Ba2LuBiO6 (#12); PBE; theoretical density: 7.87 g/cm3; energy relative to the most stable decomposition products: -80 meV atom⁻¹; cohesive energy: 5.33 eV atom⁻¹
Pt3Al2 (#62); PBE; shear modulus of elasticity: 72 GPa; elastic modulus (E): 192 GPa
SrCu2GeSe4 (#40), compare: mixture; LDA; volume V calculated within the local density approximation (LDA): 22.25 Å3/atom; E_f (LDA): -0.695 eV atom⁻¹
BaNd2FeO5 (#140); r2SCAN+U; average volume per atom: 14.9 Å3/atom